Calculated properties

Compound	Case	Method	Remark	RA_doped − RA_clean [fΩ m²]	Resistance–area product (RA) [fΩ m²]	R̄ [%]	Area-normalised Landauer conductance, G/A [×10¹⁵ S/m²]
Ag at the Σ13 (431)[-111] symmetric tilt grain boundary in fcc Cu	substituting for Cu, 3.07 solute atoms per nm²	PBEsol + Landauer transport	the same calculation in r2SCAN missed its lab check on pure metals' clean boundaries; may not be converged	0.027	0.168	16.3	0.9697
Si at the Σ3 (111)[1-10] symmetric tilt grain boundary in bcc W	interstitial, 1.44 solute atoms per nm²	PBEsol + Landauer transport	the same calculation in r2SCAN missed its lab check on pure metals' clean boundaries; the functionals differ widely on the added resistance; may not be converged	-0.12	1.29	54.6	0.4218
Mn at the symmetric Σ9 (114)[1-10] tilt GB in Rh (fcc)	substituting for Rh, 3.26 solute atoms per nm²	r2SCAN + Landauer transport	this method missed its lab check on pure metals' clean boundaries; what a magnetic solute adds depends strongly on the functional; may not be converged	0.163	0.572	57.5	1.006
Co solute at the fcc Ir Σ7 (321)[-111] STGB	substituting for Ir, 3.62 solute atoms per nm²	LDA + Landauer transport	the same calculation in r2SCAN missed its lab check on pure metals' clean boundaries; what a magnetic solute adds depends strongly on the functional; may not be converged	0.061	0.775	61.1	0.7882
Sc-decorated bcc Mo Σ11(332)[1-10] symmetric tilt GB	substituting for Mo, 4.3 solute atoms per nm²	r2SCAN + Landauer transport	this method missed its lab check on pure metals' clean boundaries; may not be converged	0.005	0.919	52.5	0.5717
substitutional Mo on Ru sites at the Σ3 (111)[1-10] STGB in CsCl-structured RuAl	1.62 solute atoms per nm²	r2SCAN + Landauer transport	this method missed its lab check on pure metals' clean boundaries; may not be converged	0.13	1.64	69.5	0.4243